Computed values

compound, system, method, remark, minimum adsorbate–surface Si–Mo distance [Å], internal Si-H bond length of the adsorbate [Å]
SiH adsorbed on Mo(110) precovered with 10.7 F per nm², 1.12 nm² cell, rev-vdW-DF2, "the layer rearranges into a higher form than its reference, and a lower one may exist; the layer has a lower arrangement that the search missed", 2.45, 1.50